{"formula": "cubic Ag1 Br6 K2 Sb1", "sg": "Fm-3m", "xc": "HSE06@PBE", "computed direct gap Eg,dir [eV]": 2.716}
{"formula": "trigonal As1 Ge2 Sb1 Te5", "sg": "P3m1", "xc": "HSE06@PBE", "remark": "doubtful: the step to a band edge, which was taken from another method's bands, may not hold here", "computed direct gap Eg,dir [eV]": 0.414}
{"formula": "rhombohedral Ga2 La1 O6 Y1", "sg": "R32", "case": "under 10 GPa pressure", "xc": "HSE06@PBE", "computed direct gap Eg,dir [eV]": 5.729}
{"formula": "trigonal B5 Ga1 N3 P3", "sg": "P3m1", "xc": "rev-vdW-DF2", "remark": "doubtful: the gap is so narrow that the bands may be crossed or inverted", "computed direct gap Eg,dir [eV]": 0.039}